Computed values

tetragonal TiPdCuAu [I-4m2] by revTPSS → net magnetic moment 0.13 μB per atom
rhombohedral Cs2Na2HgAs2 [R-3m] by DFT-LDA (remark: without LO-TO splitting) → highest zone-center phonon frequency 260 cm⁻¹
hexagonal VTe2 (vanadium ditelluride) [P-6m2], +1% biaxial strain in the (0001) plane by r2SCAN+rVV10 → strain normal to the (0001) plane -0.713 %
tetragonal ordered ZnS0.6Se0.4 [I-4m2] by DFT (PBEsol) → lowest optical phonon at the zone centre (negative if imaginary) 57.38 cm⁻¹, mean electronic relative permittivity 6.620, long-wavelength refractive index (mean over directions) 2.573, birefringence (extraordinary less ordinary index) -0.011
cubic CdY3C [Pm-3m] by DFT (PBEsol) → formation energy -0.36 eV per atom
trigonal GaAl3As2Sb2 [P3m1] by PBEsol+D3(BJ) (remark: without LO-TO splitting) → highest zone-center phonon frequency 370 cm⁻¹
cubic Ba2ZrGeO6 [Fm-3m] by hybrid DFT (HSE06) → calculated band gap 5.59 eV
hexagonal Zr2InN [P6_3/mmc] by hybrid DFT (HSE06) → volume 17.3 Å³ per atom
La2Ni3Ge [R-3m] by PET-OMat-S (machine-learned potential) → shear modulus (Hill average) 18.85 GPa, Young's modulus (Hill average) 52.78 GPa, elastic constant C11 130.4 GPa, elastic constant C12 59.88 GPa, elastic constant C13 72.43 GPa, elastic constant C33 125.3 GPa
LaCu2HgSi [I4mm] by PET-OMat-S (machine-learned potential) → elastic constant C44 8.60 GPa, Poisson's ratio (Hill average) 0.404, longitudinal speed of sound in a polycrystal 3.607 km/s, transverse speed of sound in a polycrystal 1.447 km/s, elastic Debye temperature 181.4 K
rhombohedral CdRh2In [R-3m], on the lattice of MnRh2In by DFT (r2SCAN) → mean distance to the nearest neighbour 2.706 Å, mean distance from the Cd site to its 8 nearest neighbours 2.707 Å
tetragonal Fr2GeCl4 [I4/mmm] by PET-MAD-S 1.6 (machine-learned potential) → volume 34.5 Å³ per atom